Crystal; Space group; Case; Functional; Remark; Result
bare Pt(111); -; "C atom (in C3H9Si; bonded to 3 H and Si; one of 3 alike) of reacted SiMe3Cl (split into C3H9Si (on Pt) and Cl (on Pt)), coverage 0.94 per nm²"; PBEsol ΔSCF on r2SCAN+rVV10 geometries; "not checked against measurements; other products may be lower"; C 1s CLS (reference: C bonded to 3 H and Si in gaseous SiMe3Cl, adsorbate-free surface WF added) -1.43 eV
amorphous SiO2 with 4.1 OH/nm²; -; "tris(acetylacetonato)iridium adsorbed on a full inhibitor layer of (dimethylamino)trimethylsilane (bound by SiMe3(NMe2) + H* → SiC3H9* + C2H7N; 2.8 per nm²), simulation cell cross-section 1.45 nm²"; ωB97M-V//r2SCAN+rVV10; "not checked against measurements; crowded by its periodic images; one patch of a glass that a learned potential made; the slab has a lower form"; adsorption energy of the intact molecule, negative when bound -1.01 eV
first transition structure for H3O⁺-assisted scission of the Si-N bond of Si(CH3)2(NH2)-NHSiH3, a molecular model of SiCN, by HF in water; -; "3 further explicit waters, etchant at 1 mol/L, its parts already together, associative path; at this point: Si-F forms and H transfer"; ωB97M-V/SMD//B3LYP-D4; -; "WBI(Si–N_leaving) 0.79; intrinsic atomic orbital partial charge on the central silicon atom 1.59 e; leaving N atom charge (IAO) -1.15 e; Wiberg bond order of the Si–F bond being formed 0.14"
low-density non-crystalline InGaZnO4 (mass density 5.53 g/cm³); -; "In atom (bonded to 5 O and 1 H; to 5 O without the defect; 1.94 Å from the defect) at interstitial H (charge -1; as H on metal; nearest metals Zn at 1.8 Å, In at 1.9 Å, Zn at 2.5 Å, Ga at 2.8 Å and In at 3.1 Å)"; HSE06 on r2SCAN geometries; "such values missed their lab check, which had only other elements; a learned potential made the glass; usually not the lowest form at this charge"; indium-115 quadrupolar coupling C_Q -197 MHz
gaseous GaCl3(NHMe2); -; name: trichloro(dimethylamine)gallium; ωB97M-V//ωB97X-D3(BJ); -; energy of the optimised cation (weakly bound fragments) relative to the cation at the neutral geometry -1.39 eV
F on O's site in a stack of amorphous Al2O3 between Pt(111) electrodes; -; 2.5 Å from the electrode's outer plane at interface 1, at a site bonded to 2 Al + 1 Pt, 9.9×10¹³ per cm²; LAK; "one site in one model; run without spin"; "ΔN_Bader of the electrode due to the defect (positive for electrons gained) 0.44; Bader partial charge of F -0.94 e"
amorphous HfO2 with 6.7 OH/nm²; -; "reaction C5H13O3Si* + H* → C5H14O3Si at a full inhibitor layer of trimethoxy(propyl)silane (bound by Si(nPr)(OMe)3 + H* → SiC5H13O2* + CH4O; 2.5 per nm²), simulation cell cross-section 1.19 nm²"; transition-state theory on optB88-vdW//r2SCAN+rVV10; "r2SCAN+rVV10 missed its lab check on layers' densities and losses; a higher saddle may lie on the way; one patch of a glass that a learned potential made"; "forward activation energy from the Arrhenius equation at 250 °C 1.02 eV; log10(kf/s⁻¹) at 250 °C 4.5; decadic logarithm of the reverse reaction rate constant, k in s⁻¹, at 250 °C 12.7"
pristine RuAl (110) facet; -; "C atom (bonded to 3 H and C; one of 2 alike) of intact adsorbed SiH3(NEt2), adsorption density 1.00 nm⁻²"; PBEsol ΔSCF on r2SCAN+rVV10 geometries; "its lab check passed, but had no case like this; at best metastable, as a reacted form is lower"; C 1s XPS peak position on a Fermi-referenced binding-energy scale calibrated with one measured line 284.84 eV
the aqueous cleavage of the Si-Si bond of Si(SiH3)2(OH)-SiH3 (a cluster model of silicon) by water (helped by ethylenediamine); -; 3 further explicit waters, etchant at 1 mol/L, associative path; LC-ωPBE-D3(BJ)/SMD//B3LYP-D4; this method missed its lab check; "G(reactant complex) − G(separated reactants) at 25 °C 1.8 kJ/mol; Gibbs free energy of the first transition state (Si-O bond formation and H transfer) relative to the separated reactants at 25 °C 39.2 kJ/mol; free-energy difference at 25 °C (first intermediate, an adduct, minus separated reactants) 34.6 kJ/mol; ΔG(TS2) vs. separated reactants (Si-Si breaks, H transfer, 25 °C) 47.1 kJ/mol; Gibbs free energy of the second intermediate (bond cleaved, new group on the central atom) relative to the separated reactants at 25 °C 34.1 kJ/mol; free energy of the H-transfer transition state TS3 relative to the isolated reactants at 25 °C 39.7 kJ/mol"
GaP; F-43m; interstitial He at the antiphase boundary on (110), after sliding sideways from the ideal structure, charge 0; r2SCAN (VASP); -; "net atomic charge of He from Bader analysis, lowest-energy site in the fault -0.1 e; d_min(He–Ga) at the minimum-energy site in the fault 2.370 Å; net atomic charge of He from Bader analysis, far from the fault -0.1 e; distance from He to its nearest Ga neighbor in the bulk-like region far from the fault 2.418 Å; relaxation volume far from the fault 3.7 Å³"
a-InGaZnO (In:Ga:Zn = 3:1:2); -; Ga atom (bonded to 4 O at 1.81 to 1.90 Å), pristine structure from quench run 6; HSE06 on r2SCAN geometries; "such values missed their lab check; a learned potential made the glass"; C_Q(⁷¹Ga) -16.7 MHz
clean Mo(110) surface; -; "MoCl5 adsorbed on a full inhibitor layer of pentanenitrile (bound by BuCN → C5H8N* + ½ H2; 2.6 per nm²), less one molecule per cell,, simulation cell cross-section 1.54 nm²"; rev-vdW-DF2//r2SCAN+rVV10; not checked against measurements; adsorption energy of the intact molecule, negative when bound -5.54 eV